Calculated properties

- orthorhombic Pr₃Cu₄Sn₄ (Immm, #71): r²SCAN ΔH_f -0.58 eV per atom